Computed values

formula & case & functional & remark & ¹⁷O C_Q [MHz] & η (EFG) \\
\hline
a-InGaZnO₄ obtained at a quenching rate of 270 K ps⁻¹ & O atom (bonded to 1 In, 1 Ga and 1 Zn; 3.91 Å from the defect) at interstitial H (charge +1; as a hydroxyl; nearest metals Ga at 2.5 Å, In at 2.7 Å, Zn at 3.0 Å, In at 3.2 Å and Ga at 3.6 Å) & r2SCAN meta-GGA & such values missed their lab check; a learned potential made the glass & 4.51 & 0.10 \\